Simulation summary

Task: estimate the r2SCAN meta-GGA result for Y₆GaP₂Se₃ (C2/m, monoclinic).
Answer: electrons per atom (filled shells, Y 4d) 2.0, electrons per atom (filled shells, Ga 4s) 1.2, band centre from the Fermi level (filled shells, Ga 4s) -6.07 eV, electrons per atom (filled shells, Ga 4p) 2.5, band centre from the Fermi level (filled shells, Ga 4p) -1.16 eV and electrons per atom (filled shells, P 3p) 4.0

Task: estimate the r2SCAN meta-GGA result for La₂Pd₄Al₃ (Cmce, orthorhombic).
Answer: mean Bader basin volume (La) 21.2 Å³, mean Bader basin volume (Pd) 24.8 Å³ and mean Bader basin volume (Al) 10.6 Å³

Task: estimate the r2SCAN meta-GGA result for La₂Pd₈As (Amm2, orthorhombic).
Answer: elastic constant (C11) 201 GPa, elastic constant (C12) 80.7 GPa, elastic constant (C13) 96.2 GPa, elastic constant (C22) 169 GPa, elastic constant (C23) 115 GPa and elastic constant (C33) 177 GPa

Q: What does r2SCAN+rVV10 give for MnTa₂S₆ (C2/m, monoclinic)?
A: The electrons per atom (filled shells, Mn 3d) is 5.4, the band centre from the valence band top (filled shells, Mn 3d) is -3.16 eV, the electrons per atom (filled shells, Ta 5d) is 3.7, the electrons per atom (filled shells, S 3p) is 4.5 and the band centre from the valence band top (filled shells, S 3p) is -3.37 eV.